Simulation summary

hybrid DFT (HSE06) predicts that a Sb atom occupying an As lattice site (next to 1 Al, 1 Ga and 2 In) in InGaAlAs3 [C2] (1 out of 18) has a calculated widest gap in the density of states around EF of 1.235 eV and a calculated gap between the highest occupied and lowest unoccupied levels of 1.235 eV.
hybrid DFT (HSE06) gives a (100) film of K2CaBr4 (about 12 Å thick (on the ordered crystal's own axes), with I for the outermost Br) a valence band maximum below the vacuum level of 6.66 eV.
DFT (r2SCAN) predicts that Co3Ni5Cu2 [P3m1] has a density of states within about 0.4 eV of the Fermi energy of 0.915 states/eV per atom, a DOS spin polarization near EF of -68.48 % and a maximum local spin moment of 1.990 Bohr magnetons.
rev-vdW-DF2 predicts that a (11-20) slab of BaRh2Zn [R3m] (slab thickness = 6.6 Å) has a density of states within about 0.2 eV of the Fermi energy of 1.093 states/eV per atom.